First-principles data

r2SCAN meta-GGA predicts that the (112̄0) VW₃CN₃ surface in No. 156 (7.1 Å thick film) has a surface energy of 2.69 J/m².